{"formula": "Ni4Mn4Fe", "sg": "No. 139", "xc": "MACE-MPA-0 (machine-learned potential)", "remark": "not the ground state", "G_Hill [GPa]": 86.38, "isotropic Young's modulus in the Voigt–Reuss–Hill (VRH) scheme [GPa]": 200.6, "C11 [GPa]": 212.6, "C12 [GPa]": -2.17, "C13 [GPa]": 71.65, "C33 [GPa]": 188.5}
{"formula": "Mo2TaSi2C5", "sg": "No. 156", "xc": "vdW-DF3-opt2", "theoretical E_gap [eV]": 0.00}
{"formula": "GaZn2AuSr", "sg": "No. 107", "xc": "HSE06 hybrid DFT", "electronic DOS in a window of about ±0.2 eV centered on the Fermi energy [states/eV per atom]": 0.416}
{"formula": "NiZn5", "sg": "R32", "xc": "r2SCAN meta-GGA", "cell volume per atom [A^3/atom]": 13.0}
{"formula": "InBrI2", "sg": "No. 8", "xc": "DFT-LDA", "remark": "without LO-TO splitting", "maximum zone-center phonon frequency (no LO-TO splitting) [cm^-1]": 245}
{"formula": "ScYSb", "sg": "No. 129", "xc": "HSE06 hybrid DFT", "remark": "without LO-TO splitting", "maximum zone-center phonon frequency (no LO-TO splitting) [cm^-1]": 262}
{"formula": "Co2LaMgP2", "sg": "No. 164", "xc": "DFT (PBEsol)", "remark": "without LO-TO splitting", "maximum zone-center phonon frequency (no LO-TO splitting) [cm^-1]": 406}
{"formula": "Ca2Mg2PAsI2", "sg": "P2/m", "xc": "DFT (PBEsol)", "density ρ [g cm⁻³]": 3.746, "average nearest-neighbour interatomic distance [Å]": 2.784, "length of lattice vector a [Å]": 7.215, "cell length b [Å]": 4.163, "lattice parameter c [Å]": 7.649, "cell angle beta (conventional cell) [°]": 109.5}
{"formula": "Cu2LaMg", "sg": "No. 225", "xc": "HSE06 hybrid DFT", "electronic DOS in a window of about ±0.2 eV centered on the Fermi energy [states/eV per atom]": 0.769, "avg. Fermi velocity v_F [10⁵ m/s]": 4.685}
{"formula": "ZnK2O2", "sg": "No. 139", "xc": "DFT (PBEsol)", "ε_s": 6.5}
{"formula": "SiSn", "sg": "No. 166", "case": "ε_[0001] = +1%, uniaxial", "xc": "r2SCAN meta-GGA", "electronic DOS in a window of about ±0.2 eV centered on the Fermi energy [states/eV per atom]": 0.191, "avg. Fermi velocity v_F [10⁵ m/s]": 4.604}
{"formula": "Ba2InO3F", "sg": "P4/nmm", "case": "+2% biaxial strain in the (001) plane, other dimensions held", "xc": "r2SCAN meta-GGA", "energy difference ΔE with respect to the unstrained lattice [meV atom⁻¹]": 9.084, "half-trace of the in-plane stress tensor (compression negative) [GPa]": 3.978}